Ni6O7 in P-1, (22-1) surface by r2SCAN => surface formation energy 1.05 J/m2
Sc2Zr3Ge4 in Pnma, (0 1 0) face by r2SCAN => surface formation energy 1.31 J/m2
CsBiTe2 in R-3m, (10-14) face by r2SCAN+rVV10 => surface formation energy 0.26 J/m2
SrPt2InGe in P4/nmm, (2 0 1) face by r2SCAN => surface formation energy 0.89 J/m2
PdBe3 in I4/mmm, (1 0 1) face by r2SCAN => surface formation energy 2.03 J/m2
Ba2InO3Br in P4/nmm, (001) surface by r2SCAN => surface formation energy 0.09 J/m2
yttrium orthoborate in Pnma, (1 0 1) face by r2SCAN => surface formation energy 0.85 J/m2
AgInGeSe4 in I-4, (1 1 4) face by r2SCAN+rVV10 => surface formation energy 0.62 J/m2
Sc3Ni2Ir in P-3m1, (0001) surface by r2SCAN+rVV10 => surface formation energy 1.92 J/m2
SrLa17Sc6O36 in P1, (-1 1 1) face by r2SCAN => surface formation energy 0.99 J/m2
lanthanum oxytelluride in I4/mmm, (0 0 1) face by r2SCAN => surface formation energy 0.70 J/m2
orthorhombic calcium zirconium trioxide, (1 1 0) face by r2SCAN+U => surface formation energy 1.35 J/m2
ZrTi3In2N2 in P3m1, (10-10) face by r2SCAN => surface formation energy 1.51 J/m2
TiRhZn in P-3m1, (0001) face by r2SCAN => surface formation energy 1.67 J/m2
CdHfN2 in P3m1, (11-20) surface by r2SCAN => surface formation energy 1.53 J/m2
KAg3Te2 in C2/m, (20-5) surface by r2SCAN+rVV10 (remark: perhaps lowered by a distortion) => surface formation energy 0.41 J/m2
BiSbTe3 in R3m, (11-20) face by r2SCAN+rVV10 => surface formation energy 0.47 J/m2
Ti2Mn3Ge in P63/mmc, (10-13) face by r2SCAN => surface formation energy 1.90 J/m2
In6SnBr8 in R-3, (12-32) face by r2SCAN+rVV10 => surface formation energy 0.20 J/m2
LiThCu4 in F-43m, (1 1 1) face by r2SCAN => surface formation energy 1.28 J/m2
magnesium germanium diphosphide in I-42d, (0 0 1) face by r2SCAN+rVV10 => surface formation energy 1.08 J/m2
MgInGaO4 in Imma, (1 0 0) face by r2SCAN => surface formation energy 1.50 J/m2
NiRhSb6 in C2/m, (1 0 0) face, no spin by PBEsol => surface formation energy 0.73 J/m2
Ta2Mo5 in R-3m, (20-25) surface by r2SCAN => surface formation energy 3.31 J/m2